{"formula": "CH3CHC(O)CHC(ads) → CH2CHC(O)CHC(ads) + H(ads) on the Ru(0001) surface", "xc": "RPBE//rev-vdW-DF2", "activation energy from the adsorbed reactant [eV]": 0.52}
{"formula": "reaction Ir(MeCp)(cod)* → Ir(cyclo[CCH2CH2CHCHCH2CH2CH])(MeCp)* + H* on Ir(111) precovered with 1.2 (MeCp) per nm²", "case": "1.61 nm² cell, cod: 1,5-cyclooctadiene", "xc": "rev-vdW-DF2", "remark": "this method missed its lab check on clean surfaces' barriers; the barrier may be too high, as the path starts above the reactants' lowest state", "activation energy from the adsorbed reactant [eV]": 0.75}
{"formula": "the reaction PF* → F* + P* on Si-terminated NiSi2(111)", "xc": "optB88-vdW//rev-vdW-DF2", "remark": "the same calculation in rev-vdW-DF2 missed its lab check", "activation energy from the adsorbed reactant [eV]": 0.40}
{"formula": "the reaction TiCp(NH)Cl* → TiCpNCl* + H* on N/Ti-terminated TiN(100)", "xc": "optB88-vdW//rev-vdW-DF2", "remark": "the same calculation in rev-vdW-DF2 missed its lab check", "activation energy from the adsorbed reactant [eV]": 1.54}
{"formula": "scission of surface-bound Mo(CO)3 into surface-bound Mo(CO)2 and CO on Mo(110)", "xc": "r²SCAN+rVV10//rev-vdW-DF2", "remark": "the same calculation in rev-vdW-DF2 missed its lab check", "activation energy from the adsorbed reactant [eV]": 0.45}
{"formula": "the reaction CH3CHCH3* → CH3CCH3* + H* on Ni/Si-terminated NiSi(111)", "xc": "rev-vdW-DF2", "remark": "this method missed its lab check; the barrier may be too low, as DFT didn't follow the whole path", "activation energy from the adsorbed reactant [eV]": 1.45}
{"formula": "the reaction Al(N(CH3)2)2(Cp)* → Al(N(CH3)2)(Cp)* + N(CH3)2* on Al/Co-terminated CoAl(110)", "xc": "r²SCAN+rVV10//rev-vdW-DF2", "remark": "the same calculation in rev-vdW-DF2 missed its lab check; the program warned about an electronic state; the slab's lower magnetic state isn't used", "activation energy from the adsorbed reactant [eV]": 0.72}
{"formula": "*HN(CH3)2 → *N(CH3)2 + *H on Al3Ti(110) (Al-terminated)", "xc": "r²SCAN+rVV10//rev-vdW-DF2", "remark": "the same calculation in rev-vdW-DF2 missed its lab check", "activation energy from the adsorbed reactant [eV]": 1.28, "saddle-point energy with respect to the gaseous reactant [eV]": 0.04}
{"formula": "COOH(a) → CO2(a) + H(a) on CoSi2(110)-Co/Si", "xc": "RPBE//rev-vdW-DF2", "activation energy from the adsorbed reactant [eV]": 1.05}
{"formula": "the reaction CH3CHCHC* → CH2CHCHC* + H* on Si-terminated C54-TiSi2(111)", "xc": "optB88-vdW//rev-vdW-DF2", "remark": "the same calculation in rev-vdW-DF2 missed its lab check; the surface itself rearranges", "activation energy from the adsorbed reactant [eV]": 1.19}
{"formula": "bond scission in Mo(HF)(NH)* to give Mo(NH)* and HF* on a β-Mo2N(001) slab terminated by Mo and N atoms", "xc": "r²SCAN+rVV10//rev-vdW-DF2", "remark": "the same calculation in rev-vdW-DF2 missed its lab check", "activation energy from the adsorbed reactant [eV]": 0.41}
{"formula": "the reaction WO(C2H4)F3* → WOF3* + C2H4* on W(110)", "xc": "rev-vdW-DF2", "remark": "this method missed its lab check", "activation energy from the adsorbed reactant [eV]": 0.36}
{"formula": "reaction cod* → cyclo[CH2CH2CHCHCH2CHCHCH]* + H* on Al/Ir-terminated IrAl(110)", "case": "cod: 1,5-cyclooctadiene", "xc": "rev-vdW-DF2", "remark": "this method missed its lab check", "activation energy from the adsorbed reactant [eV]": 0.80, "saddle-point energy with respect to the gaseous reactant [eV]": -1.05}
{"formula": "the reaction BH2Cl* → BHCl* + H* on Rh(211)", "xc": "RPBE//rev-vdW-DF2", "activation energy from the adsorbed reactant [eV]": 0.05, "saddle-point energy with respect to the gaseous reactant [eV]": -1.55}
{"formula": "dissociation of adsorbed CH3C into CH2C* and H* on Si-terminated t-WSi2(112) (tetragonal)", "xc": "RPBE//rev-vdW-DF2", "activation energy from the adsorbed reactant [eV]": 1.34}
{"formula": "CH3C(CH)OH* ⟶ CH3C(CH)O* + H* at the Si-terminated (011) facet of RhSi (MnP structure type, lattice constants b < a < c)", "xc": "RPBE//rev-vdW-DF2", "activation energy from the adsorbed reactant [eV]": 0.87}
{"formula": "reaction N2* → 2 N* on Hf/N-terminated HfN(100)", "xc": "RPBE//rev-vdW-DF2", "remark": "the program warned about an electronic state; a much lower path may exist; an earlier saddle may be higher", "activation energy from the adsorbed reactant [eV]": 3.02, "saddle-point energy with respect to the gaseous reactant [eV]": 2.67}
{"formula": "*RuHCl(CO)3 → *RuCl(CO)3 + *H on RuAl(100) (Al-terminated)", "xc": "RPBE//rev-vdW-DF2", "remark": "the barrier may be too low, as DFT didn't follow the whole path", "activation energy from the adsorbed reactant [eV]": 0.62}
{"formula": "SiH3SiH2SiH2* → SiH3SiH2* + SiH2* over the Si-terminated (011) facet of IrSi (b < a < c)", "xc": "r²SCAN+rVV10//rev-vdW-DF2", "remark": "the same calculation in rev-vdW-DF2 missed its lab check; an adsorbate has partly split; a lower path, on which other bonds change too, may exist", "activation energy from the adsorbed reactant [eV]": 0.87}
{"formula": "*SiHF → *SiH + *F on Mo5Si3(110) (Si-terminated)", "xc": "RPBE//rev-vdW-DF2", "activation energy from the adsorbed reactant [eV]": 0.95}
{"formula": "reaction Ru(Me-amd)2* → Ru(CH3NC(CH3)NCH2)(Me-amd)* + H* on Ru/Si-terminated CsCl-type RuSi(110)", "case": "Me-amd: N,N'-dimethylacetamidinate", "xc": "r²SCAN+rVV10//rev-vdW-DF2", "remark": "the same calculation in rev-vdW-DF2 missed its lab check; the barrier may be far too high, as the path may not begin at the reactant's lowest pose", "activation energy from the adsorbed reactant [eV]": 1.46}
{"formula": "the reaction SiH2I* → SiH2* + I* on Si-terminated TiSi(210) (axes b < c < a)", "xc": "optB88-vdW//rev-vdW-DF2", "remark": "the same calculation in rev-vdW-DF2 missed its lab check; the saddle has no imaginary mode on a rigid slab", "activation energy from the adsorbed reactant [eV]": 0.08}
{"formula": "reaction Pt(CH3)(cod)* → Pt(cod)* + CH3* on Si-terminated PtSi(011) (axes b < a < c)", "case": "cod: 1,5-cyclooctadiene", "xc": "optB88-vdW//rev-vdW-DF2", "remark": "the same calculation in rev-vdW-DF2 missed its lab check", "activation energy from the adsorbed reactant [eV]": 0.41}
{"formula": "SiCl2CH3(a) → SiClCH3(a) + Cl(a) on CoSi(100)-Co/Si", "xc": "optB88-vdW//rev-vdW-DF2", "remark": "the same calculation in rev-vdW-DF2 missed its lab check; the top lies below the separated reactants or products", "activation energy from the adsorbed reactant [eV]": 0.14}
{"formula": "B2(a) → 2 B(a), RhAl(110), Al/Rh termination", "xc": "optB88-vdW//rev-vdW-DF2", "remark": "the same calculation in rev-vdW-DF2 missed its lab check; the barrier may be too low, as DFT didn't follow the whole path", "activation energy from the adsorbed reactant [eV]": 0.85}
{"formula": "the reaction Cu(dmap)2* → Cu(CH3N(CH3)CH2C(CH3)O)(dmap)* + H* on Al-terminated θ-CuAl2(001) precovered with 21.9 Cu per nm²", "case": "1.83 nm² cell, dmap: 1-dimethylamino-2-propoxide", "xc": "optB88-vdW//rev-vdW-DF2", "remark": "the same calculation in rev-vdW-DF2 missed its lab check on clean surfaces' barriers; the surface itself rearranges; a bond is so stretched that an adsorbate may be little more than its pieces; the layer has a lower arrangement that the search missed; the barrier may be far too high, as the path may not begin at the reactant's lowest pose; the layer rearranges into a lower form than its reference; the layer is metastable", "activation energy from the adsorbed reactant [eV]": 1.41}
{"formula": "AlHF(a) → AlH(a) + F(a) on NiAl(110)-Al/Ni", "xc": "optB88-vdW//rev-vdW-DF2", "remark": "the same calculation in rev-vdW-DF2 missed its lab check; the top lies below the separated reactants or products", "activation energy from the adsorbed reactant [eV]": 0.68}
{"formula": "Ti(CH3)2Cl2 dissociation into Ti(CH3)Cl2 and CH3 on the Al-terminated (110) surface of γ-TiAl", "xc": "RPBE//rev-vdW-DF2", "remark": "may include the slab's own magnetism", "activation energy from the adsorbed reactant [eV]": 0.64}
{"formula": "bond scission of adsorbed CH3CH that gives CH3* and CH* on Si-terminated MoSi2(112) with the tetragonal crystal structure", "xc": "r²SCAN+rVV10//rev-vdW-DF2", "remark": "the same calculation in rev-vdW-DF2 missed its lab check", "activation energy from the adsorbed reactant [eV]": 1.89}
{"formula": "N2O(ads) → NO(ads) + N(ads) on the Ni(111) surface", "xc": "optB88-vdW//rev-vdW-DF2", "remark": "the same calculation in rev-vdW-DF2 missed its lab check", "activation energy from the adsorbed reactant [eV]": 0.37, "saddle-point energy with respect to the gaseous reactant [eV]": -0.24}
{"formula": "reaction Si(CH3)(OC(CH3)(CHC(CH3)(O)))* → acac* + SiCH3* on Cu(111)", "case": "acac: acetylacetonate", "xc": "RPBE//rev-vdW-DF2", "activation energy from the adsorbed reactant [eV]": 0.81}
{"formula": "*Nb(CH3O)3 → *Nb(CH3O)2 + *CH3O on the Si-terminated (10-12) facet of NbSi2", "xc": "r²SCAN+rVV10//rev-vdW-DF2", "remark": "the same calculation in rev-vdW-DF2 missed its lab check; the surface itself rearranges", "activation energy from the adsorbed reactant [eV]": 0.02}